MnSn$_{2}$ (manganese distannide) in I4/mcm
functional: r²SCAN
remark: with spin-orbit coupling
energy above the lowest-energy combination of other phases: 52 meV/atom

HfNb$_{2}$C$_{2}$ in R-3m, neutral vacant C site (VC)
functional: r²SCAN
M$_{tot}$(with vacancy) − M$_{tot}$(pristine): 0.00 μB